When an unsupported 6-cation-layer (100) slab cleaved from ferroelectric o-Hf0.5Zr0.5O2 (Pca21) (c-axis polarization, alternating hafnium and zirconium planes, H2O uptake of 2 per 26 Å² per side) is calculated with r2SCAN on r2SCAN+rVV10 geometries (remark: not checked against measurements), the energy relative to the bulk monoclinic (P21/c) phase and free H2O at 0 K is 28.8 meV per cation and the energy of the crystal that it was cut from relative to the bulk monoclinic (P21/c) phase is 54.6 meV per cation.
We ran LDA on r2SCAN+rVV10 geometries on a free-standing (110) film of 6 cation layers cut from tetragonal (P42/nmc) ZrO2 (indexed on a 3.6 × 3.6 × 5.2 Å cell, with 2 H2O taken up on each face per 26 Å² cell) (remark: not checked against measurements) and found that its energy relative to the bulk monoclinic (P21/c) phase and free H2O at 0 K is -118.2 meV per cation and its energy of the crystal that it was cut from relative to the bulk monoclinic (P21/c) phase is 54.7 meV per cation.
We ran r2SCAN on r2SCAN+rVV10 geometries on a free-standing HfO2 slab (parent phase: monoclinic P21/c, orientation: (011), cation layers: 8) (H2O uptake: 3 per 37 Å² per face) (remark: not checked against measurements) and found that its energy relative to the bulk monoclinic (P21/c) phase and free H2O at 0 K is -68.1 meV per cation.